{"compound": "amorphous HfO2 with 6.7 F per nm²", "system": "reaction [C2H6N]* + MoCl5 → Cl* + [C2H6N]MoCl4 at a full inhibitor layer of (dimethylamino)trimethylsilane (bound by SiMe3(NMe2) + F* → C2H6N* + SiC3H9F; 2.5 per nm²), 1.19 nm² cell", "method": "r²SCAN+rVV10", "remark": "not checked against measurements; in the adsorbed product the ligand only bridges to the surface; one patch of a glass that a learned potential made; other bonds change too; the slab has a lower form", "reaction energy (from the separated reactants to the adsorbed products) [eV]": -1.79}
{"compound": "SiO2(101) (α-cristobalite, 4.9 single SiOH/nm²)", "system": "reaction O-H* + Hf(MeCp)2Me(OMe) → O-Hf(MeCp)2(OMe)* + CH4 (Hf(MeCp)2Me(OMe) = methoxo(methyl)bis(methylcyclopentadienyl)hafnium), 1.63 nm² periodic slab model", "method": "r²SCAN+rVV10", "remark": "not checked against measurements", "reaction energy (from the separated reactants to the separated products) [eV]": -2.42}
{"compound": "bare Cu(111)", "system": "reaction Ta(NMe2)5 → Ta(NMe2)4* + NMe2* (Ta(NMe2)5 = pentakis(dimethylamido)tantalum) at a full inhibitor layer of aniline (bound by aniline → C6H6N* + ½ H2; 5.4 per nm²), 1.48 nm² cell", "method": "r²SCAN+rVV10", "remark": "not checked against measurements; a product has no bond to the surface, and might desorb; a surface atom is drawn up, over an unknown barrier", "reaction energy (from the separated reactants to the adsorbed products) [eV]": 2.13}
{"compound": "O-precovered W(110) (θ = 0.5 ML, threefold hollows, 2×1 structure)", "system": "reaction [C4H9S]* + HfCl4 → Cl* + [C4H9S]HfCl3* at a full inhibitor layer of butanethiol (bound by BuSH → C4H9S* + ½ H2; 5.3 per nm²), less one molecule per cell,, 1.70 nm² periodic slab model", "method": "rev-vdW-DF2//r²SCAN+rVV10", "remark": "not checked against measurements; the reference layer relaxed to a lower form", "reaction energy (from the separated reactants to the adsorbed products) [eV]": -0.59, "reaction energy (from the separated reactants to the separated products) [eV]": 1.29}
{"compound": "bare NiSi(010), in the setting Pnma, whose b is the shortest axis", "system": "reaction HfCp(NMe2)3 → Hf(C5H5)(NMe2)2* + NMe2* (with further changes of bonds; HfCp(NMe2)3 = (cyclopentadienyl)tris(dimethylamido)hafnium), 1.13 nm² cell", "method": "optB88-vdW//r²SCAN+rVV10", "remark": "not checked against measurements; other bonds change too; the slab has a lower form", "reaction energy (from the separated reactants to the adsorbed products) [eV]": -1.86}
{"compound": "O-precovered Mo(110) (θ = 0.5 ML, threefold hollows, 2×1 structure)", "system": "reaction [C4H9S]* + HfCl4 → Cl* + [C4H9S]HfCl3 at a full inhibitor layer of butanethiol (bound by BuSH → C4H9S* + ½ H2; 5.0 per nm²), 1.82 nm² periodic slab model", "method": "r²SCAN+rVV10", "remark": "not checked against measurements", "reaction energy (from the separated reactants to the separated products) [eV]": 1.07}
{"compound": "pristine TiN(100)", "system": "reaction C4H7O* + H2O → butanal + OH* at a full inhibitor layer of butanal (bound by butanal → C4H7O* + ½ H2; 5.6 per nm²), 1.78 nm² periodic slab model", "method": "RPBE//r²SCAN+rVV10", "remark": "r2SCAN+rVV10 missed its lab check on layers' densities and losses; other bonds change too", "reaction energy (from the separated reactants to the adsorbed products) [eV]": -0.86, "reaction energy (from the separated reactants to the separated products) [eV]": -1.65, "desorption energy of the gaseous product [eV]": -0.79}
{"compound": "Si0.5Ge0.5(100), with OH on each dimer's Si and H on its Ge, on alternate sides of the row", "system": "reaction O-H* + MoCl5 → O-MoCl4* + HCl, 1.22 nm² cell", "method": "HSE06-D3(BJ)//r²SCAN+rVV10 with a CCSD(T) cluster correction", "remark": "not checked against measurements; one random arrangement of the alloy", "reaction energy (from the separated reactants to the adsorbed products) [eV]": -1.47, "reaction energy (from the separated reactants to the separated products) [eV]": -1.17, "desorption energy of the gaseous product [eV]": 0.30}
{"compound": "amorphous Al2O3 with 7.2 OH/nm²", "system": "reaction MoCl5 → MoCl4* + Cl* at a full inhibitor layer of trimethoxy(phenyl)silane (bound by SiPh(OMe)3 + H* → SiC8H11O2* + CH4O; 1.8 per nm²), 1.11 nm² periodic slab model", "method": "optB88-vdW//r²SCAN+rVV10", "remark": "not checked against measurements; in the adsorbed product the ligand only bridges to the surface; one patch of a glass that a learned potential made; the slab has a lower form", "reaction energy (from the separated reactants to the adsorbed products) [eV]": -1.19}
{"compound": "amorphous WO3 with 4.1 OH per nm² (a model of tungsten's native oxide), carrying the product of MoO2(acac)2 → MoO2(acac)* + acac*", "system": "reaction MoO2(acac)* + H2 → (MoO2(acac)·H2)* (with its H-H bond parted), 1.46 nm² periodic slab model", "method": "rev-vdW-DF2//r²SCAN+rVV10", "remark": "not checked against measurements; one patch of a glass that a learned potential made; other bonds change too; the path was followed in a higher electronic state; the precursor's own reaction is doubtful", "reaction energy (from the separated reactants to the adsorbed products) [eV]": 0.05}
{"compound": "clean Ru(0001)", "system": "reaction Ru(tmm)(CO)3 → C7H5O3Ru* + H* (by C-H scission; Ru(tmm)(CO)3 = tricarbonyl(trimethylenemethane)ruthenium) at a full inhibitor layer of 1-octanethiol (bound by OctSH → C8H17S* + ½ H2; 5.7 per nm²), less one molecule per cell,, 1.57 nm² periodic slab model", "method": "optB88-vdW//r²SCAN+rVV10", "remark": "not checked against measurements; the inhibitors move aside, over an unknown barrier; the reference layer relaxed to a lower form", "reaction energy (from the separated reactants to the adsorbed products) [eV]": 0.45}
{"compound": "β-Si3N4(0001) with 6.0 OH and 6.0 NH per nm², carrying the product of O-H* + Ru(cymene)(chd) → O-Ru(cymene)(chd·H)*", "system": "reaction Ru(cymene)(chd·H)* + H2 → RuH(cymene)(chd·H)* + H* (with that H on an atom that held the fragment), 1.50 nm² cell", "method": "ωB97M-V//r²SCAN+rVV10", "remark": "not checked against measurements; a product has no bond to the surface, and might desorb; other bonds change too; the slab has a lower form", "reaction energy (from the separated reactants to the adsorbed products, with the surface annealed) [eV]": -0.42}
{"compound": "bare TaN(100) (cubic, distorted)", "system": "reaction Hf(OiPr)4 → Hf(OiPr)3* + OiPr* (Hf(OiPr)4 = tetraisopropoxohafnium), 1.54 nm² periodic slab model", "method": "rev-vdW-DF2//r²SCAN+rVV10", "remark": "not checked against measurements; a structure isn't fully relaxed; its electronic state is in doubt; the ideal slab's distortion is peculiar to this cell", "reaction energy (from the separated reactants to the adsorbed products) [eV]": -3.22}